First-principles data

We ran ωB97X-D3(BJ) on gaseous Nb(NH2)2F3 and found that its net dipole moment is 2.80 D. We ran ωB97X-V on gaseous MoO(SiH2ClO)(acac)2Cl (acac: acetylacetonate) and found that its net dipole moment is 4.24 D. We ran ωB97X-D3(BJ) on gaseous Ir(C2H5)ClI(CO)3 and found that its net dipole moment is 5.11 D. We ran ωB97X-D3(BJ) on gaseous Ir(CH3CH(CH3)O)Cl2 and found that its net dipole moment is 3.75 D.